Si: the Si(001) surface with 1 C and 2 H added, and 2 Si removed, structure 6e1ddb / PBEsol / energy difference ΔE with respect to the starting configuration -1.89 eV